Relaxed structures from a DFT study of N2H4 adsorbed on Mo(110) precovered with 2.7 N(CH3)2 per nm²

They can include metastable forms and reference structures, such as a clean host or a free molecule. Learned potentials proposed many of the starting structures, and made any amorphous part.

A slab (C6H22Mo64N5), relaxed in rev-vdW-DF2 with the first 32 atoms held:
97
Lattice="10.9074 0 0 -3.6358 10.2836 0 0 0 22.5" pbc="T T F"
Mo 0 0 6
Mo 2.727 0 6
Mo 5.454 0 6
Mo 8.181 0 6
Mo -0.909 2.571 6
Mo 1.818 2.571 6
Mo 4.545 2.571 6
Mo 7.272 2.571 6
Mo -1.818 5.142 6
Mo 0.909 5.142 6
Mo 3.636 5.142 6
Mo 6.363 5.142 6
Mo -2.727 7.713 6
Mo 0 7.713 6
Mo 2.727 7.713 6
Mo 5.454 7.713 6
Mo 0.909 1.285 8.226
Mo 3.636 1.285 8.226
Mo 6.363 1.285 8.226
Mo 9.089 1.285 8.226
Mo 0 3.856 8.226
Mo 2.727 3.856 8.226
Mo 5.454 3.856 8.226
Mo 8.181 3.856 8.226
Mo -0.909 6.427 8.226
Mo 1.818 6.427 8.226
Mo 4.545 6.427 8.226
Mo 7.272 6.427 8.226
Mo -1.818 8.998 8.226
Mo 0.909 8.998 8.226
Mo 3.636 8.998 8.226
Mo 6.363 8.998 8.226
Mo 4.549 2.572 10.443
Mo 0.914 5.14 10.449
Mo 8.177 7.71 10.442
Mo -0.905 2.576 10.482
Mo 1.809 2.592 10.452
Mo 7.248 2.577 10.457
Mo -1.809 5.122 10.469
Mo 3.652 5.135 10.469
Mo 6.356 5.14 10.48
Mo -0.021 7.721 10.455
Mo 2.733 7.719 10.486
Mo 5.44 7.734 10.454
Mo -3.62 10.279 10.466
Mo -0.913 10.279 10.478
Mo 1.827 10.268 10.476
Mo 4.549 10.281 10.457
Mo 9.059 1.221 12.549
Mo 1.8 6.392 12.545
Mo 3.665 1.314 12.555
Mo 6.339 1.352 12.576
Mo 2.685 3.834 12.572
Mo -0.902 6.476 12.557
Mo 7.278 6.469 12.554
Mo 6.305 8.972 12.58
Mo 0.889 1.285 12.673
Mo -0.022 3.777 12.704
Mo 5.531 3.892 12.704
Mo 8.208 3.928 12.693
Mo 4.501 6.38 12.711
Mo 3.642 8.903 12.72
Mo -1.76 8.988 12.677
Mo 0.948 9.085 12.704
N -1.364 3.917 14.474
N 4.963 5.096 14.469
N 2.294 9.022 14.473
H 6.146 0.864 14.797
H 9.254 1.827 14.847
H 2.982 4.278 14.758
H -1.16 6.047 14.764
H 6.893 5.952 14.834
H 2.071 6.912 14.809
N 0.99 0.613 14.863
N -1.882 9.651 14.866
H 0.002 0.35 15.01
H -0.888 9.902 15.002
C 3.893 4.572 15.328
C -1.194 5.095 15.337
C 9.406 2.78 15.393
C 6.03 5.526 15.384
C 2.198 7.862 15.368
C 2.435 10.189 15.353
H 1.305 1.251 15.61
H -2.197 9.014 15.613
H 4.239 3.684 15.892
H -0.254 5.024 15.921
H 5.19 0.018 16.022
H -0.603 2.668 16.039
H 6.417 4.672 15.978
H 8.869 5.201 16.048
H 3.114 7.751 15.984
H 1.326 7.96 16.05
H 3.344 10.099 15.982
H 8.528 2.916 16.056
H 3.548 5.336 16.055
H 5.66 6.305 16.081

A slab (C6H22Mo64N5), relaxed in rev-vdW-DF2 with the first 32 atoms held:
97
Lattice="10.9074 0 0 -3.6358 10.2836 0 0 0 22.5" pbc="T T F"
Mo 0 0 6
Mo 2.727 0 6
Mo 5.454 0 6
Mo 8.181 0 6
Mo -0.909 2.571 6
Mo 1.818 2.571 6
Mo 4.545 2.571 6
Mo 7.272 2.571 6
Mo -1.818 5.142 6
Mo 0.909 5.142 6
Mo 3.636 5.142 6
Mo 6.363 5.142 6
Mo -2.727 7.713 6
Mo 0 7.713 6
Mo 2.727 7.713 6
Mo 5.454 7.713 6
Mo 0.909 1.285 8.226
Mo 3.636 1.285 8.226
Mo 6.363 1.285 8.226
Mo 9.089 1.285 8.226
Mo 0 3.856 8.226
Mo 2.727 3.856 8.226
Mo 5.454 3.856 8.226
Mo 8.181 3.856 8.226
Mo -0.909 6.427 8.226
Mo 1.818 6.427 8.226
Mo 4.545 6.427 8.226
Mo 7.272 6.427 8.226
Mo -1.818 8.998 8.226
Mo 0.909 8.998 8.226
Mo 3.636 8.998 8.226
Mo 6.363 8.998 8.226
Mo 6.341 5.158 10.444
Mo 0.004 7.712 10.447
Mo -3.632 10.274 10.442
Mo 2.712 0.009 10.46
Mo 8.161 0.014 10.459
Mo -0.892 2.568 10.462
Mo 1.801 2.578 10.473
Mo 4.559 2.562 10.461
Mo 7.249 2.577 10.462
Mo -1.814 5.149 10.478
Mo 3.656 5.133 10.469
Mo 0.897 5.163 10.462
Mo -2.713 7.699 10.466
Mo 2.745 7.707 10.484
Mo 5.449 7.704 10.487
Mo 1.829 10.266 10.451
Mo 9.073 1.27 12.538
Mo 8.167 3.845 12.524
Mo 6.401 9.027 12.543
Mo 3.628 1.271 12.561
Mo 2.758 3.854 12.55
Mo 1.739 6.432 12.571
Mo 0.897 8.988 12.59
Mo -1.809 9.059 12.565
Mo 6.368 1.232 12.688
Mo 0.969 1.339 12.707
Mo -0.058 3.803 12.7
Mo 5.428 3.908 12.692
Mo -0.913 6.348 12.705
Mo 4.65 6.445 12.716
Mo 7.311 6.486 12.704
Mo 3.56 8.972 12.71
N 0.434 2.557 14.483
N -2.247 6.454 14.477
N 4.082 7.701 14.454
H 9.467 1.555 14.788
H 2.273 3.606 14.822
H 8.567 4.344 14.805
H 2.143 6.797 14.775
H -2.158 8.586 14.793
H 6.009 8.587 14.795
N 6.214 1.893 14.873
N 5.574 3.218 14.877
H 4.569 3.06 15.038
H 7.208 2.032 15.1
C 3.007 7.218 15.333
C -0.588 1.978 15.363
C 1.48 3.066 15.381
C 8.632 5.295 15.374
C -2.121 7.628 15.355
C 5.138 8.184 15.352
H 5.782 1.268 15.568
H 5.958 3.819 15.621
H 1.969 2.244 15.944
H -1.166 7.602 15.914
H -0.167 1.15 15.966
H -1.353 5.232 15.987
H 3.381 6.42 16.007
H 5.526 7.366 15.993
H 2.591 8.04 15.951
H 4.76 8.995 16.008
H 9.902 2.736 16.059
H 1.055 3.791 16.105
H 7.764 5.355 16.068
H 7.954 7.673 16.086

A slab (C6H22Mo64N5), relaxed in rev-vdW-DF2 with the first 32 atoms held:
97
Lattice="10.9074 0 0 -3.6358 10.2836 0 0 0 22.5" pbc="T T F"
Mo 0 0 6
Mo 2.727 0 6
Mo 5.454 0 6
Mo 8.181 0 6
Mo -0.909 2.571 6
Mo 1.818 2.571 6
Mo 4.545 2.571 6
Mo 7.272 2.571 6
Mo -1.818 5.142 6
Mo 0.909 5.142 6
Mo 3.636 5.142 6
Mo 6.363 5.142 6
Mo -2.727 7.713 6
Mo 0 7.713 6
Mo 2.727 7.713 6
Mo 5.454 7.713 6
Mo 0.909 1.285 8.226
Mo 3.636 1.285 8.226
Mo 6.363 1.285 8.226
Mo 9.089 1.285 8.226
Mo 0 3.856 8.226
Mo 2.727 3.856 8.226
Mo 5.454 3.856 8.226
Mo 8.181 3.856 8.226
Mo -0.909 6.427 8.226
Mo 1.818 6.427 8.226
Mo 4.545 6.427 8.226
Mo 7.272 6.427 8.226
Mo -1.818 8.998 8.226
Mo 0.909 8.998 8.226
Mo 3.636 8.998 8.226
Mo 6.363 8.998 8.226
Mo 2.707 0.014 10.457
Mo 8.162 0.019 10.458
Mo -0.889 2.569 10.475
Mo 1.798 2.573 10.475
Mo 4.566 2.568 10.461
Mo 7.251 2.574 10.461
Mo -1.797 5.128 10.458
Mo 3.655 5.123 10.459
Mo 0.89 5.153 10.465
Mo 6.35 5.162 10.454
Mo -2.705 7.708 10.466
Mo -0.021 7.717 10.466
Mo 2.748 7.707 10.469
Mo 5.433 7.719 10.469
Mo -3.616 10.273 10.464
Mo 1.83 10.264 10.453
Mo 9.07 1.293 12.544
Mo 2.747 3.85 12.546
Mo 1.792 6.409 12.542
Mo 6.391 9.017 12.54
Mo 3.617 1.269 12.553
Mo 8.2 3.873 12.553
Mo 7.275 6.414 12.555
Mo 0.907 9.012 12.555
Mo 6.384 1.246 12.687
Mo 0.991 1.307 12.729
Mo -0.08 3.832 12.733
Mo 5.432 3.898 12.687
Mo -0.853 6.438 12.721
Mo 4.606 6.456 12.707
Mo -1.872 8.987 12.72
Mo 3.576 8.974 12.704
N 0.453 2.565 14.482
N -1.362 7.714 14.462
N 4.098 7.721 14.456
H 9.518 1.509 14.802
H 2.294 3.618 14.814
H 2.187 6.794 14.798
H 7.616 6.822 14.793
H 0.566 8.61 14.794
H 6.011 8.654 14.778
N 6.264 1.93 14.874
N 5.553 3.212 14.874
H 7.261 2.143 15.024
H 4.555 2.999 15.024
C 5.153 8.23 15.34
C -0.588 2.028 15.37
C 1.495 3.089 15.375
C -2.428 7.238 15.353
C 3.047 7.224 15.351
C -0.297 8.192 15.353
H 5.92 1.304 15.617
H 5.897 3.837 15.616
H 1.978 2.277 15.958
H 9.839 2.832 15.965
H -2.052 6.432 16.014
H 3.442 6.423 16.01
H 0.099 7.371 15.985
H 5.562 7.426 15.987
H 2.642 8.035 15.991
H -2.823 8.061 15.983
H -0.676 8.999 16.013
H 4.761 9.037 15.992
H -0.16 1.275 16.063
H 1.067 3.831 16.081

A slab (C6H22Mo64N5), relaxed in rev-vdW-DF2 with the first 32 atoms held:
97
Lattice="10.9074 0 0 -3.6358 10.2836 0 0 0 22.5" pbc="T T F"
Mo 0 0 6
Mo 2.727 0 6
Mo 5.454 0 6
Mo 8.181 0 6
Mo -0.909 2.571 6
Mo 1.818 2.571 6
Mo 4.545 2.571 6
Mo 7.272 2.571 6
Mo -1.818 5.142 6
Mo 0.909 5.142 6
Mo 3.636 5.142 6
Mo 6.363 5.142 6
Mo -2.727 7.713 6
Mo 0 7.713 6
Mo 2.727 7.713 6
Mo 5.454 7.713 6
Mo 0.909 1.285 8.226
Mo 3.636 1.285 8.226
Mo 6.363 1.285 8.226
Mo 9.089 1.285 8.226
Mo 0 3.856 8.226
Mo 2.727 3.856 8.226
Mo 5.454 3.856 8.226
Mo 8.181 3.856 8.226
Mo -0.909 6.427 8.226
Mo 1.818 6.427 8.226
Mo 4.545 6.427 8.226
Mo 7.272 6.427 8.226
Mo -1.818 8.998 8.226
Mo 0.909 8.998 8.226
Mo 3.636 8.998 8.226
Mo 6.363 8.998 8.226
Mo 9.993 2.57 10.449
Mo 2.732 7.714 10.446
Mo -0.907 10.276 10.443
Mo 5.438 0.009 10.459
Mo 10.888 0.017 10.464
Mo 1.837 2.569 10.47
Mo 4.53 2.579 10.474
Mo 7.288 2.559 10.458
Mo 0.91 5.148 10.479
Mo 6.369 5.137 10.462
Mo 3.624 5.163 10.462
Mo 9.067 5.15 10.455
Mo 0.012 7.698 10.466
Mo 5.471 7.708 10.485
Mo 8.176 7.704 10.488
Mo 4.558 10.274 10.458
Mo 0.877 1.273 12.546
Mo -0.027 3.843 12.544
Mo -1.783 9.026 12.545
Mo 6.362 1.283 12.562
Mo 5.499 3.865 12.563
Mo 8.173 3.903 12.59
Mo 4.47 6.433 12.574
Mo 3.622 8.987 12.584
Mo 0.915 9.061 12.564
Mo 9.089 1.239 12.726
Mo 3.69 1.336 12.701
Mo 2.682 3.808 12.697
Mo 1.812 6.351 12.699
Mo -0.878 6.48 12.712
Mo 7.362 6.455 12.711
Mo 6.286 8.961 12.704
N 3.164 2.556 14.469
N 0.491 6.459 14.466
N 6.798 7.695 14.454
H 1.216 1.697 14.773
H 5.072 3.485 14.816
H 0.418 4.345 14.8
H 4.855 6.797 14.774
H -2.185 8.586 14.799
H 0.563 8.593 14.782
N 8.858 1.41 14.984
H 7.583 2.93 15.189
H 9.138 3.377 15.203
H 8.148 0.728 15.278
C 2.114 2.017 15.347
C 5.727 7.199 15.334
C 0.608 7.635 15.344
H 9.733 1.11 15.432
C 4.232 3.018 15.37
C 0.473 5.298 15.367
C 7.861 8.161 15.355
N 8.492 2.687 15.627
H 2.483 1.14 15.913
H 1.563 7.616 15.902
H 4.665 2.179 15.951
H 1.4 5.246 15.973
H 6.101 6.386 15.987
H 8.258 7.331 15.973
H 5.321 8.011 15.972
H 7.484 8.953 16.036
H 1.763 2.777 16.073
H 3.845 3.778 16.077
H -0.394 5.343 16.056
H -0.224 7.673 16.075

A slab (C6H22Mo64N5), relaxed in rev-vdW-DF2 with the first 32 atoms held:
97
Lattice="10.9074 0 0 -3.6358 10.2836 0 0 0 22.5" pbc="T T F"
Mo 0 0 6
Mo 2.727 0 6
Mo 5.454 0 6
Mo 8.181 0 6
Mo -0.909 2.571 6
Mo 1.818 2.571 6
Mo 4.545 2.571 6
Mo 7.272 2.571 6
Mo -1.818 5.142 6
Mo 0.909 5.142 6
Mo 3.636 5.142 6
Mo 6.363 5.142 6
Mo -2.727 7.713 6
Mo 0 7.713 6
Mo 2.727 7.713 6
Mo 5.454 7.713 6
Mo 0.909 1.285 8.226
Mo 3.636 1.285 8.226
Mo 6.363 1.285 8.226
Mo 9.089 1.285 8.226
Mo 0 3.856 8.226
Mo 2.727 3.856 8.226
Mo 5.454 3.856 8.226
Mo 8.181 3.856 8.226
Mo -0.909 6.427 8.226
Mo 1.818 6.427 8.226
Mo 4.545 6.427 8.226
Mo 7.272 6.427 8.226
Mo -1.818 8.998 8.226
Mo 0.909 8.998 8.226
Mo 3.636 8.998 8.226
Mo 6.363 8.998 8.226
Mo 8.196 0.001 10.447
Mo 1.803 2.594 10.446
Mo 8.179 7.709 10.437
Mo 2.723 -0.001 10.478
Mo -0.899 2.578 10.486
Mo 4.534 2.593 10.462
Mo 7.255 2.587 10.464
Mo -1.811 5.121 10.482
Mo 0.921 5.125 10.47
Mo 3.646 5.126 10.465
Mo 6.38 5.133 10.459
Mo -0.023 7.718 10.454
Mo 2.716 7.726 10.466
Mo 5.441 7.722 10.461
Mo -3.621 10.271 10.463
Mo 1.828 10.268 10.462
Mo 3.645 1.295 12.528
Mo 6.374 1.312 12.544
Mo 1.816 6.399 12.546
Mo 9.076 1.22 12.555
Mo 4.556 6.444 12.557
Mo 7.264 6.432 12.591
Mo -0.935 6.48 12.561
Mo 6.315 8.967 12.575
Mo 0.884 1.298 12.671
Mo 0.019 3.767 12.726
Mo 5.464 3.815 12.716
Mo 2.725 3.912 12.715
Mo 8.169 3.936 12.708
Mo 3.621 8.94 12.709
Mo -1.767 8.971 12.678
Mo 0.944 9.072 12.687
N -1.375 3.9 14.465
N 4.085 3.853 14.468
N 2.274 9.004 14.466
H 6.167 0.83 14.804
H 3.945 1.735 14.778
H 9.228 1.808 14.835
H -1.105 6.023 14.766
H 4.269 5.966 14.817
H 2.014 6.892 14.792
N 1.002 0.606 14.863
N -1.933 9.605 14.864
H 0.002 0.388 14.998
H -0.939 9.788 15.067
C -1.272 5.082 15.333
C 4.011 2.685 15.351
C 9.368 2.764 15.381
C 4.168 5.011 15.369
C 2.151 7.84 15.352
C 2.429 10.159 15.359
H 1.333 1.218 15.624
H -2.328 8.961 15.564
H 8.706 5.236 15.918
H 4.911 2.601 15.994
H -0.657 2.651 16.049
H 3.12 2.754 16.013
H 8.471 2.899 16.018
H 5.052 4.927 16.032
H -0.417 4.979 16.034
H 3.258 5.096 15.998
H 3.054 7.714 15.982
H 1.271 7.948 16.02
H 3.335 10.047 15.988
H 1.552 10.273 16.032
